{"formula": "Li6WO6", "sg": "R-3", "xc": "r2SCAN", "average partial charge on lithium by Bader partitioning [e]": 0.89, "average partial charge on tungsten by Bader partitioning [e]": 3.12, "average partial charge on oxygen by Bader partitioning [e]": -1.42}
{"formula": "schaurteite (Ca3Ge(SO4)2(OH)6·3H2O)", "xc": "r2SCAN", "average partial charge on calcium by Bader partitioning [e]": 1.68, "average partial charge on germanium by Bader partitioning [e]": 2.54, "average partial charge on hydrogen by Bader partitioning [e]": 0.62, "average partial charge on sulfur by Bader partitioning [e]": 4.11, "average partial charge on oxygen by Bader partitioning [e]": -1.37}
{"formula": "Pd5Al", "sg": "Pnma", "xc": "r2SCAN", "average partial charge on palladium by Bader partitioning [e]": -0.40, "average partial charge on aluminum by Bader partitioning [e]": 2.00}
{"formula": "Li2Ni12P7", "sg": "P-6", "xc": "r2SCAN", "average partial charge on lithium by Bader partitioning [e]": 0.89, "average partial charge on nickel by Bader partitioning [e]": 0.15, "average partial charge on phosphorus by Bader partitioning [e]": -0.52}
{"formula": "zinc orthoborate", "sg": "P-1", "xc": "r2SCAN", "average partial charge on zinc by Bader partitioning [e]": 1.37, "average partial charge on boron by Bader partitioning [e]": 2.42, "average partial charge on oxygen by Bader partitioning [e]": -1.49}
{"formula": "VPdAsO", "sg": "P4/nmm", "xc": "r2SCAN", "average partial charge on vanadium by Bader partitioning [e]": 1.65, "average partial charge on palladium by Bader partitioning [e]": -0.09, "average partial charge on arsenic by Bader partitioning [e]": -0.31, "average partial charge on oxygen by Bader partitioning [e]": -1.25}
{"formula": "C3H12Li2N6O7S", "sg": "C2/c", "xc": "r²SCAN+rVV10", "average partial charge on lithium by Bader partitioning [e]": 0.91, "average partial charge on carbon by Bader partitioning [e]": 2.02, "average partial charge on oxygen by Bader partitioning [e]": -1.41, "average partial charge on nitrogen by Bader partitioning [e]": -1.31, "average partial charge on hydrogen by Bader partitioning [e]": 0.48, "average partial charge on sulfur by Bader partitioning [e]": 4.09}
{"formula": "Sc2Co7", "sg": "C2/m", "xc": "r2SCAN", "average partial charge on scandium by Bader partitioning [e]": 1.53, "average partial charge on cobalt by Bader partitioning [e]": -0.44}
{"formula": "Co4Ga", "sg": "P-1", "xc": "r2SCAN", "average partial charge on cobalt by Bader partitioning [e]": -0.05, "average partial charge on gallium by Bader partitioning [e]": 0.19}
{"formula": "Tl2CuAuSe4", "sg": "I-4", "xc": "r²SCAN+rVV10", "average partial charge on thallium by Bader partitioning [e]": 0.71, "average partial charge on copper by Bader partitioning [e]": 0.44, "average partial charge on gold by Bader partitioning [e]": 0.02, "average partial charge on selenium by Bader partitioning [e]": -0.47}
{"formula": "Sr2SnF8", "sg": "Cm", "xc": "r2SCAN", "average partial charge on strontium by Bader partitioning [e]": 1.75, "average partial charge on tin by Bader partitioning [e]": 2.85, "average partial charge on fluorine by Bader partitioning [e]": -0.79}
{"formula": "ZrTiNi2Cu2Al2", "sg": "P-4m2", "xc": "r2SCAN", "average partial charge on zirconium by Bader partitioning [e]": 1.48, "average partial charge on titanium by Bader partitioning [e]": 1.38, "average partial charge on nickel by Bader partitioning [e]": -1.50, "average partial charge on copper by Bader partitioning [e]": -1.10, "average partial charge on aluminum by Bader partitioning [e]": 1.18}